DFT results

Calculations on Ti3SnO8 (space group Cmmm) with r²SCAN yield a hole self-trapping energy of 0.20 eV, a depth of the self-trapped hole's level of 1.05 eV and a depth of the level of a hole self-trapped on O of 1.05 eV.
With r2SCAN+rVV10, we obtain for chalcopyrite copper aluminum ditelluride (remark: no self-trapped carrier was found) a hole self-trapping energy of 0.00 eV.
With r2SCAN+rVV10, we obtain for C2N2S (space group Cmce) (remark: no self-trapped carrier was found) a hole self-trapping energy of 0.00 eV.
With r²SCAN, we obtain for NdGaTe2 (space group P21/m) (remark: no self-trapped carrier was found) a hole self-trapping energy of 0.00 eV.
With r²SCAN, we obtain for HgGa4As4S (space group R3m) (remark: no self-trapped carrier was found) a hole self-trapping energy of 0.00 eV.
Calculations on Hg2CdTe2S (space group Cmc21) with r2SCAN+rVV10 (remark: no self-trapped carrier was found) yield a hole self-trapping energy of 0.00 eV.
Calculations on BeHgGe2P4 (space group I-4) with r²SCAN (remark: no self-trapped carrier was found) yield a hole self-trapping energy of 0.00 eV.
With r2SCAN+rVV10, we obtain for Mg2CdTe3 (space group Cc) (remark: no self-trapped carrier was found) a hole self-trapping energy of 0.00 eV.
With r²SCAN, we obtain for Ti2SnO6 (space group P42/mnm) a hole self-trapping energy of 0.195 eV and a depth of the self-trapped hole's level of 1.18 eV.
With r²SCAN, we obtain for ordered Ge0.5Si0.5O2 (space group Cmmm) a hole self-trapping energy of 0.10 eV and a depth of the self-trapped hole's level of 0.98 eV.
With r²SCAN, we obtain for HfO2 (space group P42/nmc) a hole self-trapping energy of 0.583 eV and a depth of the self-trapped hole's level of 2.12 eV.
With r²SCAN, we obtain for ordered CuGa0.5Al0.5SeS (space group C2) (remark: no self-trapped carrier was found) a hole self-trapping energy of 0.00 eV.
With r²SCAN, we obtain for Li3LaP2 (space group P-3m1) (remark: no self-trapped carrier was found) a hole self-trapping energy of 0.00 eV.